[DFT (PBEsol)] monoclinic Al4SiO8 (space group #12), (001) facet, 22.1 Å film: surface energy = 1.88 J/m2